Simulation summary

At the PET-OMAD-S+D3(BJ) (machine-learned potential) level, hexagonal MoW$_{3}$S$_{8}$ (P$\bar{6}$m2) (+4.5% biaxial strain in the (0001) plane) shows an energy relative to the unstrained cell of 60.60 meV/atom and a mean in-plane stress, positive in tension of 12.18 GPa.

At the PET-OMat-S (machine-learned potential) level, orthorhombic Si$_{2}$GeO$_{6}$ (C222) (-1.6% biaxial strain in the (001) plane) shows an energy relative to the unstrained cell of 2.751 meV/atom and a mean in-plane stress, positive in tension of -1.870 GPa.

According to DFT (PBEsol), berthierite (FeSb$_{2}$S$_{4}$) (-2.4% uniaxial strain along [100]) (remark: doubtful) has an energy relative to the unstrained cell of 2.515 meV/atom and a uniaxial stress, positive in tension of -1.821 GPa.

According to DFT (LDA), hexagonal silicon carbide (P$\bar{6}$m2) (+3.6% biaxial strain in the (0001) plane, other dimensions held) has an energy relative to the unstrained cell of 71.90 meV/atom and a mean in-plane stress, positive in tension of 21.96 GPa.